We ran r2SCAN+rVV10 on C5H6N4O4 (P21/c) and found that its electrons per atom (filled shells, C 2p) is 2.9, its band centre from the valence band top (filled shells, C 2p) is -4.46 eV, its electrons per atom (filled shells, H 1s) is 0.7, its band centre from the valence band top (filled shells, H 1s) is -5.70 eV, its electrons per atom (filled shells, O 2p) is 4.4 and its band centre from the valence band top (filled shells, O 2p) is -2.58 eV.
We ran r²SCAN on NH₄PdCl₃ (No. 115) and found that its electron mass (in the ab plane) is 0.62 m_e and its electron mass (along c) is 0.44 m_e.
We ran r²SCAN on the Fe-Co compound Fe₄Co₃ (No. 139) and found that its interband ε2 (3 eV) is 18 and its interband ε2 (5 eV) is 4.7.
We ran r²SCAN on LaYMgIn (F-43m) and found that its shear modulus is 28.4 GPa, its Young's modulus is 71.5 GPa, its Poisson ratio is 0.26, its density is 5.28 g/cm³, its hydrostatic bulk modulus is 49.1 GPa and its universal anisotropy index is 2.8.
When SrAlGe₃ (strontium aluminum germanide) (No. 107) is calculated with r²SCAN, the field gradient Vzz (Sr) is -2.97 ×10²¹ V/m², the field gradient's asymmetry (Sr) is 0.00, the quadrupole coupling size (Sr) is 21.9 MHz, the highest NQR line (Sr) is 3.66 MHz, the field gradient Vzz (Al) is -0.40 ×10²¹ V/m² and the field gradient's asymmetry (Al) is 0.00.
When Ta₄V₂Si₅ (tantalum vanadium silicide) (No. 72) is calculated with r²SCAN, the colour CIELAB (L*) is 75, the colour CIELAB (a*) is 2, the colour CIELAB (b*) is 0.00 and the colour CIELAB (C*) is 2.
We ran r2SCAN+U+rVV10 on CrF₃ (chromium fluoride) (No. 148) and found that its energy above hull is 101 meV/atom and its density is 3.65 g/cm³. In experiments on CrF3 (R-3c), the density is 3.78 g/cm³ (specific gravity, anhydrous).
We ran r²SCAN on V₃Ru₄Ge (vanadium ruthenium germanide) (No. 47) and found that its plasma frequency is 3.78 eV, its rms Fermi velocity is 2.87 ×10⁵ m/s, its resistivity times mean free path is 11.4 ×10⁻¹⁶ Ω m², its lowest plasma frequency is 2.29 eV, its highest plasma frequency is 4.37 eV and its resistivity times mean free path along best axis is 8.84 ×10⁻¹⁶ Ω m².